{"compound": "Ti-Tc-Be compound Ti2TcBe", "space_group": "Fm-3m", "method": "r2SCAN meta-GGA", "bulk modulus [GPa]": 170}
{"compound": "lithium silver vanadium oxide (LiAg2VO4)", "space_group": "I-4", "method": "HSE06 hybrid DFT", "calculated least direct gap [eV]": 3.19}
{"compound": "chromium vanadium tungsten oxide (CrVWO6)", "space_group": "P42nm", "system": "transition: Néel", "method": "PBE force theorem", "Curie-Weiss temperature by the force theorem [K]": 32, "magnon bandwidth by the force theorem [meV]": 92, "magnon speed by the force theorem [km/s]": 9.3}
{"compound": "HfNi4Si2", "space_group": "P42/mnm", "system": "no spin", "method": "r2SCAN meta-GGA", "volume [Å³/atom]": 12.3}
{"compound": "lithium iron oxide (Li2FeO3)", "space_group": "P-1", "method": "PBEsol+DMFT at 600 K", "magnetic ions' share of the states at the poorer edge of that gap [%]": 44}
{"compound": "rubidium lutetium hafnium oxide (RbLuHf2O6)", "space_group": "P-3m1", "method": "r2SCAN+rVV10", "volume [Å³/atom]": 13.1}
{"compound": "Ta2WRuOs4B2", "space_group": "P4/mbm", "method": "GGA-PBE", "net magnetic moment [μB/atom]": 0.00}
{"compound": "Sc2Al", "space_group": "I4/mmm", "method": "r2SCAN meta-GGA", "remark": "the magnetic order is undecided", "net magnetic moment [μB/atom]": 0.00}